Computed values

According to PBE0, the Ti–Si complex (Ti_Al–Si_Al) in AlN has a transition level ε(+2/+1) measured from the VBM of 3.26 eV, a transition level ε(+1/0) measured from the VBM of 4.75 eV and a transition level ε(0/−1) measured from the VBM of 5.89 eV.
At the r²SCAN level, the (001) surface plane of KNaGdNbO5 [#129] (top layer a half-occupied layer of K, then O) shows an unoccupied surface-state position below the conduction band edge of 0.54 eV and an average surface stress (f_xx + f_yy)/2 (positive in tension) of 0.0 N/m.
At the r2SCAN with HSE06 band edges level, a Li interstitial defect (Li_i) in monazite-type BiPO4 [#14] (in the growth that favours it most) (remark: further charges may be stable) shows a ΔH_f (E_F = E_VBM + E_g/2) of 0.25 eV.
According to r2SCAN+rVV10, the (001) surface plane of C4H14CdCl4N2 [#14] (top layer HCl, then H, from the bulk band edges) has a VBM depth below vacuum of 7.35 eV.
According to HSE06, K incorporated on the Ba sublattice (K_Ba) in BaAg2SnSe4 [#23] has a transition level ε(0/−1) measured from the VBM of 0.03 eV and a transition level ε(0/−1) measured down from the CBM of 0.83 eV.
At the r2SCAN with HSE06 band edges level, C vacancy in LiCa2C3H [P4/mbm] (site 2d at 0 0.5 0) shows a transition level ε(+2/+1) measured from the VBM of 0.96 eV, a transition level ε(+2/+1) measured down from the CBM of 1.04 eV, a transition level ε(+1/0) measured from the VBM of 1.12 eV, a transition level ε(+1/0) measured down from the CBM of 0.87 eV, a transition level ε(0/−1) measured from the VBM of 1.58 eV and a transition level ε(0/−1) measured down from the CBM of 0.42 eV.
According to r2SCAN on a learned potential's paths, Be migration by the vacancy mechanism in Be2Ge2AsP3 [C2] (charge: 2, path: the easiest) has a migration energy of 2.13 eV.
At the r2SCAN+U+rVV10 level, CoW2Cl10 [Cc] shows a modulus of the Co atomic spin moment with SO coupling of 2.62 μB and a total spin mag. moment incl. SO coupling of 0.94 μB per formula unit.
According to r²SCAN, the (010) surface plane of YHf2Sn [#63] (top layer Y, then Sn) has an E_surf of 0.80 J m⁻².
According to r2SCAN with HSE06 band edges, S on Ge's site in GeSiS4 [I-4] has a transition level ε(+2/+1) measured from the VBM of 0.53 eV, a transition level ε(+2/+1) measured down from the CBM of 3.05 eV, a transition level ε(+1/0) measured from the VBM of 1.21 eV, a transition level ε(+1/0) measured down from the CBM of 2.37 eV, a transition level ε(0/−1) measured from the VBM of 2.21 eV and a transition level ε(0/−1) measured down from the CBM of 1.37 eV.
According to r²SCAN, the (001) surface of Ca4Pt3Au [P4/mmm] (ending in half a plane of PtAu over 2 Ca) has a work function φ of 4.00 eV.
According to r²SCAN, the (130) surface plane of Zr3IrS [#63] (top layer ZrIr, then 2 Zr) has an average surface stress (f_xx + f_yy)/2 (positive in tension) of 2.2 N/m.
According to r2SCAN with HSE06 band edges, Dy on Ba's site in BaGa2Ge2O8 [P21/c] (in the growth that favours it most) (remark: further charges may be stable) has a formation energy in the +1 charge state with the Fermi level at the valence band maximum of -1.76 eV.
At the r²SCAN level, ZrVP [#62] shows a nearest-neighbour bond length d(V–P) of 2.44 Å and a nearest-neighbour bond length d(Zr–P) of 2.67 Å.
At the HSE06 level, B on Si's site next to interstitial F in zinc-blende SiGe [F-43m] (an ordered alloy) (remark: B_Si–F_i can rearrange into a lower defect; shallow levels aren't counted) shows a min. stable charge state of -2 e.
According to r²SCAN, a random solid solution of Ca0.875Sr0.125SnO3 [#62] has an average volume per atom of 12.5 Å3/atom.